crystal; symmetry; system; method; remark; result
gaseous Ga(NMe2)⁺; -; doublet, cation of: (dimethylamido)gallium; ωB97X-D3(BJ); -; zero-point vibrational energy 2.160 eV
bare Pt(111); -; one impact of a neutral 6.8 eV Xe atom, incident at 30° from the normal, on a line that passes 1.27 Å from Pt at the top and 1.59 Å from Pt at the top, slab at 0 K; r2SCAN molecular dynamics; "not checked against measurements; one trajectory, not a mean"; "outgoing kinetic energy of the scattered xenon projectile 2.39 eV; E_f/Ei of the scattered Xe 35.2 %; final polar angle of the scattered Xe atom relative to the surface normal 42 degrees; deflection angle of the reflected Xe from its incoming direction 110 degrees"
alpha-quartz SiO2; P3221; Cu on Si's site, charge -1, spin 1, about C2 symmetry, nucleus: Si with 4 O at 1.59 to 1.63 Å, 3.11 Å from the atom with the most spin, mean of 2 alike; HSE06; -; "local spin population from Voronoi analysis 0.008 electrons; site-projected net spin of p character (PAW sphere) 0.003 electrons; d contribution to the site's PAW-sphere spin magnetisation 0.005 electrons"
C2/Ru(10-15); -; -; rev-vdW-DF2; -; "d_min(C–Ru), adsorbate C to surface Ru 1.96 Å; d_C–C of the adsorbed species 1.36 Å"
amorphous indium gallium zinc oxide with an atomic ratio of In:Ga:Zn = 1:1:2; -; "O atom (bonded to 2 In and 1 Ga; 3.17 Å from the defect) at an O vacancy holding one H (charge +1; as H on metal; the missing O was bonded to 1 In, 1 Ga and 2 Zn; nearest metals Zn at 1.9 Å, Zn at 1.9 Å, In at 2.3 Å, Ga at 2.9 Å and Ga at 3.6 Å)"; r²SCAN; "such values missed their lab check; a learned potential made the glass"; "electric quadrupole coupling constant C_Q of the O-17 nucleus 4.74 MHz; EFG asymmetry parameter η 0.41"
gas-phase ion-pair formation e⁻ + ZnH(OMe) → ZnH⁻ + OCH3⁺ (rearranged) + e⁻; -; -; B2GP-PLYP-D3(BJ)//ωB97X-D3(BJ); not checked against measurements; thermodynamic threshold energy at 0 K 10.18 eV
the gas-phase reaction MoO2I2 → MoO2I + I; -; -; a collision-limit estimate on ωB97M(2)//PBE0-D3(BJ) with Lindemann falloff; not checked against measurements; decadic logarithm of the maximum rate coefficient in s⁻¹ at 300 °C in 100 Pa of N₂ -11.0
polar orthorhombic (Pca21) ZrO2; -; (111) film at +3% biaxial strain, lowest unconstrained path found for polarization reversal in 32 formula units; LDA; not checked against measurements; activation barrier for ferroelectric switching 9.4 meV per formula unit
the reaction C2H5* → CH3CH* + H* on Co(0001); -; -; harmonic transition-state theory on optB88-vdW//rev-vdW-DF2; the same calculation in rev-vdW-DF2 missed its lab check on barriers; "log10 k_fwd (s⁻¹) at 200 °C 9.5; log10 k_fwd (s⁻¹) at 300 °C 10.1; log10 k_fwd (s⁻¹) at 400 °C 10.6; log10 of the backward rate constant in site⁻¹ s⁻¹ at 300 °C and unit coverages 7.7"
an O vacancy holding two H in amorphous In-Zn oxide (In:Zn = 1:2); -; mean over sites; r²SCAN; "a learned potential made the glass; not checked against measurements"; Ea,min of a single metal-to-metal H hop, q = 0 0.67 eV
Si₃₂C₁₆O₄₈H₃₂ supercell representing OSG (SiCOH) with one CH₂ bridge per three oxygen bridges; -; one NO molecule, at one cell's lowest site, centred 2.94 Å from the nearest atom of the undisturbed glass, closest contact N to H 2.64 Å; PBE0-D3(BJ) on r2SCAN+rVV10 geometries; "not checked against measurements; the glass is a bond-switching model; the search can miss sites where the gas takes an electron or reacts"; solution energy (relative to the free gas, negative if bound) -0.30 eV
InGaZnO4; P2/m; Al on Ga's site next to N on O's site, with its cations ordered, in its lowest form at each charge; DD-r2SCAN; "the pair may not be bound; its two charges lie on unlike sites or axes; not checked against measurements"; "trap level Et − Ev (0/2+) 1.48 eV; pressure coefficient of the (+2/0) transition level relative to the valence band maximum -32 meV/GPa; pressure coefficient of the (+2/0) transition level relative to the conduction band, as depth below the CBM 55 meV/GPa"